Simulation summary

## orthorhombic Ru2 Si3 (Pbcn), Ga_{Si}, Wyckoff 8d, x = 0.13, y = 0.4, z = 0.4, optimal growth conditions for forming this defect
r²SCAN with HSE06 band edges results
formation energy for EF in the middle of the band gap: 0.15 eV

## monoclinic Hg2 Rb2 Sn1 Te4 (C2/m), F_{Te}, Wyckoff position 4i (0.49, 0, 0.25), at the chemical potential limit that most favours the defect
r²SCAN+rVV10 with HSE06 band edges results
formation energy for EF in the middle of the band gap: 0.78 eV

## tetragonal Cu2 Mo1 Se4 (P-42m), N_{Se}, optimal growth conditions for forming the defect
r²SCAN+rVV10 with HSE06 band edges results
formation energy for EF in the middle of the band gap: 2.52 eV

## copper indium hafnium sulfide (CuInHfS4) (Imma), substitutional terbium impurity at the indium site, at the defect's most favorable μ limit
r²SCAN with HSE06 band edges results
formation energy for EF in the middle of the band gap: 0.07 eV

## tetragonal Cd1 Mg1 Se4 Zn2 (I-42m), Al_{Zn}, optimal growth conditions for forming the defect
r²SCAN+rVV10 with HSE06 band edges results
formation energy for EF in the middle of the band gap: -0.35 eV

## BaSi6ON8 (Imm2), C on O's site, in the growth that favours it most
r²SCAN with HSE06 band edges results
formation energy for EF in the middle of the band gap: 3.07 eV

## monoclinic Cu2 In2 S3 Se1 (C2), S_{Se}, optimal growth conditions for forming the defect
r²SCAN with HSE06 band edges results
formation energy for EF in the middle of the band gap: -0.01 eV

## Mg2CdZnS4 (I-42m), Al on Zn's site, in the growth that favours it most
r²SCAN with HSE06 band edges results
formation energy for EF in the middle of the band gap: -0.59 eV

## orthorhombic Ca2Si, Pr_{Ca}, 4c site (0.15, 0.25, 0.58), most favorable growth conditions for this defect
r²SCAN with HSE06 band edges results
remark: further charges may be stable
formation energy for EF in the middle of the band gap: 0.16 eV

## monoclinic As4 Ba2 Sr3 (P21/c), Sn_{As}, 4e site at (0.0, 0.11, 0.61), most favorable growth conditions for the defect
r²SCAN+rVV10 with HSE06 band edges results
formation energy for EF in the middle of the band gap: 0.36 eV

## alpha-KHF2 (I4/mcm), H vacancy, in the growth that favours it most
r²SCAN with HSE06 band edges results
formation energy for EF in the middle of the band gap: -0.04 eV

## fluorite CaF2, H_{i}, optimal growth conditions for forming the defect
r²SCAN with HSE06 band edges results
formation energy for EF in the middle of the band gap: 1.96 eV

## CaBi4O9 (P2/c), interstitial H, in equilibrium with the phases into which the crystal would decompose
r²SCAN with HSE06 band edges results
remark: further charges may be stable
formation energy for EF in the middle of the band gap: 0.12 eV

## monoclinic Cu3 K1 Te2 (C2/m), Sb_{Te}, Wyckoff position 4i (0.2, 0, 0.7), at the chemical potential limit that most favours the defect
r²SCAN with HSE06 band edges results
formation energy for EF in the middle of the band gap: 0.24 eV

## delafossite copper scandium oxide (R-3m, rhombohedral), erbium replacing copper, at the defect's most favorable μ limit
r²SCAN with HSE06 band edges results
formation energy for EF in the middle of the band gap: 4.76 eV

## Ba2Ca(BO3)2 (C2/m), Ca on Ba's site, in the growth that favours it most
r²SCAN with HSE06 band edges results
formation energy for EF in the middle of the band gap: 0.67 eV

## tetragonal YOF, N_{O}, optimal growth conditions for forming the defect
r²SCAN with HSE06 band edges results
formation energy for EF in the middle of the band gap: 1.37 eV

## high-temperature monoclinic BiPO4, v_{O}, Wyckoff position 4f (0.17, 0.58, 0.21), growth conditions most favorable for the defect
r²SCAN with HSE06 band edges results
remark: further charges may be stable
formation energy for EF in the middle of the band gap: 1.47 eV

## AgNb3O8 (Ibam), interstitial O, in equilibrium with the phases into which the crystal would decompose
r²SCAN with HSE06 band edges results
remark: further charges may be stable
formation energy for EF in the middle of the band gap: 1.91 eV

## triclinic C13H20N2O (P-1), F_{O}, equilibrated with the crystal's decomposition phases
r²SCAN+rVV10 with HSE06 band edges results
formation energy for EF in the middle of the band gap: 2.98 eV

## monoclinic Cd1 Cu2 Ge1 S1 Te3 (Cm), N_{S}, optimal growth conditions for forming the defect
r²SCAN+rVV10 with HSE06 band edges results
formation energy for EF in the middle of the band gap: 2.33 eV

## hexagonal Br3 Cd1 Cs1 (P63/mmc), Br_{i}, optimal growth conditions for forming the defect
r²SCAN+rVV10 with HSE06 band edges results
formation energy for EF in the middle of the band gap: 2.14 eV

## barium samarium platinum oxide (BaSm2PtO5) (P4/mbm), substitutional magnesium impurity at the samarium site, at the defect's most favorable μ limit
r²SCAN with HSE06 band edges results
remark: further charges may be stable
formation energy for EF in the middle of the band gap: 0.42 eV

## tetragonal Be2 Ge1 P4 Si1 (I-4), C_{P}, optimal growth conditions for forming the defect
r²SCAN with HSE06 band edges results
formation energy for EF in the middle of the band gap: 1.87 eV